At the HSEsol level, Cr4 Ni1 V5 [P4/mmm] shows a computed band gap of 0.00 eV.
At the DFT (r2SCAN) level, Al substituting for Pd (4-fold site) in hexagonal Pd2Ge [P-62m] (16.7% Al) shows a unit-cell parameter a of 7.245 angstrom, a unit cell dimension c of 2.999 angstrom, a mean dopant–neighbour distance over the 4 closest atoms of 2.587 angstrom and a per-atom volume change ΔV/V_0 of 0.924 %.
According to hybrid DFT (HSE06), the (11-20) surface of TaTi2O6 [P-31m] (7.4 Å film) has a maximum site-projected spin moment of 0.856 μB.
According to DFT (PBEsol), the (11-20) surface of YInSe2 [R3m] (6.1 Å film) has a surface energy γ of 0.62 J/m2.
According to MACE-MPA-0 (machine-learned potential), Co2 In1 U2(100) [P4/mbm] (14.6 Å thick) has a surface energy γ of 1.58 J/m2.
According to DFT (PBEsol), Mg3 Rh4 Ti1(11-20) [R-3m] (4.3 Å thick) has a work function Φ of 4.19 eV.
According to hybrid DFT (HSE06), Br4 Cs1 Ga1 [Pnma] has a computed band gap of 4.77 eV.
At the r2SCAN+rVV10 level, Mo1 S2 Ta1 Te2 [Pm] shows a unit-cell parameter a of 5.930 angstrom, a b-axis lattice constant of 3.425 angstrom, a unit cell dimension c of 13.54 angstrom, a mass density of 7.202 g cm⁻³, an average distance from each atom to its closest neighbor of 2.528 angstrom and an angle between the a and c axes of the conventional cell of 90.08 deg.